* clean RuAl(110) slab, surface Al atom (bonded to 6 Ru and 3 Al, and to 2 C and Co of the adsorbate; 0.2 Å below the adsorbate-free surface's top heavy atom) beside intact adsorbed dicobalt hexacarbonyl tert-butylacetylene, adsorbed at a surface density of 1.00 × 10¹⁴ per cm²: PBEsol ΔSCF on r2SCAN+rVV10 geometries (remark: its lab check passed, but had no case like this; at best metastable, as a reacted form is lower) core-level Al 2p3/2 binding-energy shift (relative to the substrate's own line) 0.66 eV
* bare α-Al₂O₃ (0001) substrate, surface Al atom (bonded to 3 O, and to O of the adsorbate; 0.4 Å above the adsorbate-free surface's top heavy atom) beside reacted HCOOH (split into CHO2 (on Al) and H (on O)), adsorbed at a surface density of 0.73 × 10¹⁴ per cm²: r2SCAN ΔSCF on r2SCAN+rVV10 geometries (remark: other products may be lower) core-level Al 2p3/2 binding-energy shift (relative to the substrate's own line) -0.60 eV, initial-state part of the Al 2p3/2 shift (relative to the substrate's own line) -1.07 eV, final-state (screening) part of the Al 2p3/2 shift (relative to the substrate's own line) 0.47 eV
* bare TiN(100), Al atom (bonded to 3 Cl, and to N of the surface) of intact adsorbed AlCl3, coverage 0.86 per nm²: RPBE ΔSCF on r2SCAN+rVV10 geometries (remark: not checked against measurements) core-level Al 2p3/2 binding-energy shift (relative to Al bonded to 3 Cl in gaseous AlCl3, after adding the adsorbate-free surface's work function) -4.53 eV
* Si(100)-p(2×2) (clean, buckled dimers), Al atom (bonded to 3 N, and to Si of the surface) of intact adsorbed Al(NMe2)3, adsorbed at a surface density of 0.85 × 10¹⁴ per cm²: r2SCAN ΔSCF on r2SCAN+rVV10 geometries (remark: not checked against measurements) core-level Al 2p3/2 binding-energy shift (relative to Al bonded to 3 N in gaseous Al(NMe2)3) 0.40 eV, initial-state part of the Al 2p3/2 shift (relative to Al bonded to 3 N in gaseous Al(NMe2)3) 2.58 eV, final-state (screening) part of the Al 2p3/2 shift (relative to Al bonded to 3 N in gaseous Al(NMe2)3) -2.18 eV
* hydroxylated α-cristobalite SiO₂(101) (single silanols, 4.9 OH/nm²), Al atom (bonded to 3 F, and to O of the surface) of intact adsorbed AlF3, adsorbed at a surface density of 0.61 × 10¹⁴ per cm²: PBEsol ΔSCF on r2SCAN+rVV10 geometries (remark: not checked against measurements) core-level Al 2p3/2 binding-energy shift (relative to Al bonded to 3 F in gaseous AlF3) -2.41 eV
* clean NiAl(110) slab, surface Al atom (bonded to 6 Ni and 3 Al, and to O of the adsorbate; 0.1 Å above the adsorbate-free surface's top heavy atom) beside intact adsorbed COS, adsorbed at a surface density of 1.08 × 10¹⁴ per cm²: r2SCAN ΔSCF on r2SCAN+rVV10 geometries (remark: its lab check passed, but had no case like this; at best metastable, as a reacted form is lower) core-level Al 2p3/2 binding-energy shift (relative to the substrate's own line) 0.55 eV, initial-state part of the Al 2p3/2 shift (relative to the substrate's own line) 0.51 eV, final-state (screening) part of the Al 2p3/2 shift (relative to the substrate's own line) 0.04 eV
* bare AlN(10-10), Al atom (bonded to 2 C and Cl, and to N of the surface) of intact adsorbed AlMe2Cl, coverage 1.08 per nm²: PBEsol ΔSCF on r2SCAN+rVV10 geometries (remark: its lab check passed, but had no case like this; at best metastable, as a reacted form is lower) core-level Al 2p3/2 binding-energy shift (relative to the substrate's own line) 1.88 eV
* adsorbate-free Mo(110), Al atom (in CH3Al; bonded to C, and to 4 Mo of the surface) of reacted AlHMe2 (split into CH3Al (on Mo), H (on Mo) and CH3 (on Mo)), adsorbed at a surface density of 0.89 × 10¹⁴ per cm²: PBEsol ΔSCF on r2SCAN+rVV10 geometries (remark: not checked against measurements; other products may be lower) core-level Al 2p3/2 binding-energy shift (relative to Al bonded to H and 2 C in gaseous AlHMe2, after adding the adsorbate-free surface's work function) -3.02 eV
* adsorbate-free Ru(0001), Al atom (in AlCl2; bonded to 2 Cl, and to 3 Ru of the surface) of reacted AlCl3 (split into AlCl2 (on Ru) and Cl (on Ru)), adsorbed at a surface density of 0.99 × 10¹⁴ per cm²: PBEsol ΔSCF on r2SCAN+rVV10 geometries (remark: not checked against measurements; other products may be lower) core-level Al 2p3/2 binding-energy shift (relative to Al bonded to 3 Cl in gaseous AlCl3, after adding the adsorbate-free surface's work function) -4.27 eV